Computed values

| Formula | Space group | Method | Result |
|---|---|---|---|
| Sr2PaScSb4 | P2/m, No. 10 | r2SCAN+rVV10 | electron effective mass along an axis tilted 4 degrees from [101] 0.33 m₀; electron effective mass along b 0.41 m₀; electron effective mass along an axis tilted 6 degrees from [10−1] 1.8 m₀ |
| Au2ZrGa | Fm-3m | DFT (r2SCAN) | Fermi-level DOS including spin-orbit effects 0.30 per eV per atom |
| Th6Mg23 | Fm-3m | DFT (r2SCAN) | V_zz at the Th nucleus 19.4 ×10²¹ V/m²; η_Q(Th) 0.00; unsigned quadrupole coupling constant (QCC) of Th 1460 MHz; frequency of the uppermost Th NQR line 438 MHz |
| ZrMn2Si2 | I4/mmm, No. 139 | DFT (r2SCAN) | unscreened Drude plasma frequency ħω_p 4.22 eV; minimum principal-axis bare plasma energy ħω_p,min 3.81 eV; energy of the lowest plasmon mode 18.90 eV; total solar absorptance of an opaque surface 45 %; daylight transmission at 10 nm thickness 25 %; hyperbolic window width 0.00 eV |
| C5H10N10O2 | P-1, No. 2 | r2SCAN+rVV10 | m*_h (27° off [111]) 8.7 m₀; m*_h (5° off [1−1−1]) 21 m₀; m*_h (16° off [01−1]) 25 m₀ |
| U2Co3BeSi4 | P-4m2, No. 115 | DFT (r2SCAN) | average partial charge on uranium by Bader partitioning 1.55 e; average partial charge on cobalt by Bader partitioning -0.89 e; average partial charge on beryllium by Bader partitioning 1.39 e; average partial charge on silicon by Bader partitioning -0.46 e |
| SrAg2InAl | Imm2 | DFT (r2SCAN) | incompressibility 56 GPa |
| RbS2AtO8 | C2/m | DFT (r2SCAN) | average volume of rubidium atoms by Bader partitioning 26.1 Å^3; average volume of sulfur atoms by Bader partitioning 3.8 Å^3; average volume of astatine atoms by Bader partitioning 28.6 Å^3; average volume of oxygen atoms by Bader partitioning 17.4 Å^3 |